DFT results

Compound; Symmetry; Functional; Remark; E − E(Cmmm, form 1) [meV atom⁻¹]
ordered Mg0.5Zn0.5O; R-3m; PET-MAD-S 1.6+D3(BJ) (machine-learned potential); -; -68.57
2H delafossite copper gallium oxide; -; PBE+D4; doubtful: it includes the strain energy of another functional's geometry; -251.4